formula & symmetry & system & theory & remark & result & experiment \\
\hline
IrNiCu$_{4}$Ga$_{4}$ & P4mm & -2.25% uniaxial deformation along [001] & GGA-PBEsol & - & electronic density of states near the Fermi level (within about 0.2 eV) 0.452 states/eV per atom; E(ε) − E(0) 0.919 meV atom⁻¹; axial stress under uniaxial loading (tensile positive) -1.184 GPa & - \\
Mo & - & - & GGA-PBEsol & - & electronic density of states near the Fermi level (within about 0.2 eV) 0.621 states/eV per atom; average Fermi velocity 8.055 10⁵ m/s; G$_{H}$ 129.3 GPa; isotropic Young's modulus in the Voigt–Reuss–Hill (VRH) scheme 336.5 GPa; elastic stiffness coefficient c$_{11}$ 501.1 GPa; elastic stiffness coefficient c$_{12}$ 172.7 GPa & shear modulus = 117 GPa (297 K), Young's modulus = 324 GPa (bcc), C11 = 460 GPa (bcc, single crystal, 298 K), C12 = 173 GPa (bcc) \\
HfSi$_{3}$C$_{2}$Ge$_{2}$ & Cmm2 & - & r²SCAN & - & electronic density of states near the Fermi level (within about 0.2 eV) 0.225 states/eV per atom & - \\
Sn$_{2}$GeSi & Pmm2 & +0.5% uniaxial deformation along [001] & DFT-LDA & doubtful & electronic density of states near the Fermi level (within about 0.2 eV) 0.087 states/eV per atom & - \\
LaPt3B & Pm-3m & at 4 GPa & GGA-PBE & - & electronic density of states near the Fermi level (within about 0.2 eV) 0.745 states/eV per atom; elastic stiffness coefficient c$_{11}$ 232.0 GPa; elastic stiffness coefficient c$_{12}$ 145.7 GPa; elastic stiffness coefficient c$_{44}$ -40.10 GPa & - \\
NiAs-type MoN & P63/mmc & +1.5% uniaxial strain along [11-20] & revTPSS & - & electronic density of states near the Fermi level (within about 0.2 eV) 0.462 states/eV per atom; average Fermi velocity 6.983 10⁵ m/s & - \\
Zr$_{2}$Ni & I4/mcm & at 6 GPa & AM05 & - & electronic density of states near the Fermi level (within about 0.2 eV) 0.967 states/eV per atom & - \\
Co$_{3}$Au$_{3}$Sn$_{2}$ & P$\bar{6}$m2 & - & DFT-LDA & - & electronic density of states near the Fermi level (within about 0.2 eV) 1.154 states/eV per atom; spin polarization ratio near the Fermi energy -42.56 %; maximum atom-resolved spin moment 0.796 μ_B & - \\
Nb$_{4}$CNS$_{2}$ & P$\bar{3}$m1 & +3.6% shear, axes [1$\bar{1}$00] and [0001] & RPBE & - & electronic density of states near the Fermi level (within about 0.2 eV) 0.554 states/eV per atom & - \\
HfTaC$_{2}$ & P4/mmm & - & GGA-PBEsol & - & electronic density of states near the Fermi level (within about 0.2 eV) 0.268 states/eV per atom; average Fermi velocity 8.021 10⁵ m/s & - \\
Ir2GaSn & P-6m2 & - & GGA-PBEsol & doubtful & electronic density of states near the Fermi level (within about 0.2 eV) 0.352 states/eV per atom & - \\
Mg$_{2}$Cu$_{5}$ & I4/mmm & - & r2SCAN+D4 & - & electronic density of states near the Fermi level (within about 0.2 eV) 0.309 states/eV per atom & - \\